First-principles data

r2SCAN+rVV10 on rescaled rev-vdW-DF2 geometries run on Ta-doped Nb(110) (one substitutional dopant, site 2.2 Å below the surface) (remark: the same calculation in rev-vdW-DF2 missed its lab check on pure metals) finished: substitutional energy of Ta at the Nb site (μ_Ta and μ_Nb from the pure solids) = -0.05 eV, seg. energy (ref. like site at depth 4.6 Å, negative favors this site) = -0.02 eV